First-principles data

low-density a-InGaZnO$_{4}$ (ρ = 5.24 g/cm³), In atom (bonded to 6 O; 3.83 Å from the defect) at an O vacancy (charge +2; the missing O was bonded to 1 In, 1 Ga and 2 Zn; nearest metals In at 2.3 Å, Zn at 2.4 Å, Zn at 2.5 Å, Ga at 2.8 Å and Zn at 3.4 Å); DFT-r2SCAN (remark: such values missed their lab check, which had only other elements; a learned potential made the glass); ¹¹⁵In quadrupole coupling C_Q (eQV_zz/h) -286 MHz; asymmetry parameter of the nuclear quadrupole interaction 0.71
amorphous In-Ga-Zn oxide (In:Ga:Zn = 10:1:1), In atom (bonded to 5 O; 3.27 Å from the defect) at interstitial H (charge -1; as H on metal; nearest metals In at 1.8 Å, In at 2.0 Å, Ga at 3.2 Å, In at 3.3 Å and Zn at 3.5 Å); HSE06 on r2SCAN geometries (remark: such values missed their lab check, which had only other elements; a learned potential made the glass; usually not the lowest form at this charge); ¹¹⁵In quadrupole coupling C_Q (eQV_zz/h) 199 MHz
a-InGaO (In:Ga = 3:1), In atom (bonded to 6 O; 3.98 Å from the defect) at an O vacancy (charge 0; the missing O was bonded to 3 In and 1 Ga; nearest metals Ga at 1.5 Å, In at 1.8 Å, In at 2.4 Å, In at 3.3 Å and Ga at 3.3 Å); HSE06 on r2SCAN geometries (remark: such values missed their lab check, which had only other elements; a learned potential made the glass); ¹¹⁵In quadrupole coupling C_Q (eQV_zz/h) -136 MHz
a-InZnO (In:Zn = 1:1), In atom (bonded to 6 O; 3.18 Å from the defect) at an O vacancy holding two H (charge +2; as one H on metal and a hydroxyl; the missing O was bonded to 2 In and 1 Zn; nearest metals Zn at 1.9 Å, In at 2.0 Å, In at 2.3 Å, In at 3.2 Å and In at 3.4 Å); LAK on r2SCAN geometries (remark: such values missed their lab check, which had only other elements; a learned potential made the glass); ¹¹⁵In quadrupole coupling C_Q (eQV_zz/h) -268 MHz
a-InGaZnO (In:Ga:Zn = 3:1:2), In atom (bonded to 5 O; to 6 O without the defect; 2.27 Å from the defect) at an O vacancy (charge +2; the missing O was bonded to 2 In and 2 Zn; nearest metals Zn at 1.9 Å, In at 2.2 Å, In at 2.3 Å, Zn at 2.5 Å and In at 3.6 Å); LAK on r2SCAN geometries (remark: such values missed their lab check, which had only other elements; a learned potential made the glass); ¹¹⁵In quadrupole coupling C_Q (eQV_zz/h) 163 MHz
a-InGaZnO (In:Ga:Zn = 2:1:1), In atom (bonded to 6 O at 2.04 to 2.34 Å), defect-free quenched configuration #4; DFT-r2SCAN (remark: such values missed their lab check, which had only other elements; a learned potential made the glass; the sign means little, as η is near 1); ¹¹⁵In quadrupole coupling C_Q (eQV_zz/h) 156 MHz; asymmetry parameter of the nuclear quadrupole interaction 0.94
a-InGaZnO (In:Ga:Zn = 4:1:1), In atom (bonded to 6 O; 2.67 Å from the defect) at interstitial H (charge -1; as a hydroxyl; nearest metals In at 2.5 Å, Zn at 2.6 Å, In at 2.7 Å, In at 2.7 Å and In at 3.0 Å); HSE06 on r2SCAN geometries (remark: such values missed their lab check, which had only other elements; a learned potential made the glass; it may ionize in a larger cell; metals trap two of the electrons, and in HSE06 such forms are almost never as stable as charge +1); ¹¹⁵In quadrupole coupling C_Q (eQV_zz/h) 143 MHz
amorphous In-Ga oxide (In:Ga = 2:1), In atom (neighbours O at 2.12, 2.16, 2.16, 2.19, 2.29 and 2.39 Å; nearest metal Ga at 3.13 Å; 2.61 Å from the defect) at interstitial H (charge +1; as a hydroxyl; nearest metals In at 2.4 Å, In at 2.6 Å, In at 2.7 Å, In at 2.7 Å and Ga at 2.9 Å); DFT-r2SCAN (remark: such values missed their lab check, which had only other elements; a learned potential made the glass); ¹¹⁵In quadrupole coupling C_Q (eQV_zz/h) 233 MHz; asymmetry parameter of the nuclear quadrupole interaction 0.51